Simulation summary

Formula	Space group	System	Method	Remark	Result
C-type O3Y2	-	vacancy-Ge pair (Vac_O–Ge_Y), charge 0, spin 1/2, on the Y site with 6 O at a mean 2.28 Å, about C1 symmetry, nucleus: Y with 5 O at 2.16 to 2.35 Å, 3.68 Å from the atom with the most spin	hybrid DFT (HSE06)	this charge is never the stable one; the isotropic part lacks core polarization	⁸⁹Y HFC principal value (smallest in magnitude) -9.60 MHz; yttrium-89 principal hyperfine coupling of intermediate magnitude -9.75 MHz; yttrium-89 principal hyperfine coupling of greatest magnitude -15.7 MHz
rhombohedral LaAlO3	R-3c	vacancy of La, net spin 1 μB at charge -2 and 0 μB at charge -3	DD-r2SCAN + one-dimensional multiphonon theory with HSE06 coupling	from an extrapolated curve; near or past the s-wave limit, so it only shows fast capture; such values missed their lab check badly, and real capture can be far faster	σp (direct multiphonon, 300 K, q = -3) 7.7e-13 cm²
amorphous ternary oxide containing indium and gallium in a mole ratio of 2 to 1	-	H atom (of a hydroxyl; nearest O at 0.974 and 1.72 Å; its O has In at 2.09 Å (which has 4 O), In at 2.35 Å (7 O), In at 2.53 Å (6 O)) at interstitial H (charge -1; as a hydroxyl; nearest metals Ga at 2.3 Å, In at 2.4 Å, In at 2.5 Å, In at 2.7 Å and In at 2.8 Å)	DFT (r2SCAN)	such values missed their lab check, which had only other elements; a learned potential made the glass; it may ionize in a larger cell; metals trap two of the electrons, and in HSE06 such forms are almost never as stable as charge +1	²H quadrupole coupling constant C_Q 0.256 MHz; electric field gradient asymmetry parameter 0.06
reaction AlCl3* → AlCl2* + Cl* on Al-terminated θ-CuAl2(001) precovered with 3.8 (Cp) per nm²	-	periodic surface cell of 1.83 square nanometres	rev-vdW-DF2	this method missed its lab check on clean surfaces' barriers; the surface itself rearranges; the layer rearranges into a higher form than its reference, and a lower one may exist; the search may have missed a lower arrangement of the layer; only an estimate, as no saddle converged	barrier height from the adsorbed reactant to the transition state 1.40 eV